Compound; Case; Theory; Remark; Thermodynamic transition level ε(+3/+2) relative to the valence band maximum of amorphous In2O3 [eV]
O vacancy with extra NH, near the a-HfO2/a-In2O3 interface; 1.0 Å deep in a-HfO2, measured from interface 1; r²SCAN; "one site in one model; a metastable level in HSE06; the passivant doesn't stay bonded at the defect; its depth differs with its charge; the same calculation in HSE06 missed its lab check"; 0.83